{"compound": "threefold-coordinated Ge atom with one dangling bond and three O neighbours, near the interface between GeO2 and Ge(110)", "system": "at a depth of 2.0 Å in amorphous GeO2 from interface 2", "method": "DFT-HSE06", "remark": "one site in one model; one charge is only metastable; this method missed its lab check", "ε(+1/0) − E_VBM, Ge [eV]": -0.03}